{"compound": "gas-phase dissociative electron attachment e⁻ + TaEt → Ta⁻ + C2H5", "method": "CCSD(T)//ωB97X-D3(BJ)", "remark": "not checked against measurements; an atom's spin-orbit lowering may be too small", "thermochemical threshold Eth(0 K) [eV]": 2.30}
{"compound": "BaTiO3 in its perovskite form", "system": "biaxially strained (111) film, ε = -2%, space group R3m", "method": "GGA-PBEsol", "remark": "not checked against measurements", "strain energy relative to the unstrained cell [meV per formula unit]": 49.3, "average in-plane stress (tensile positive) [GPa]": -6.9}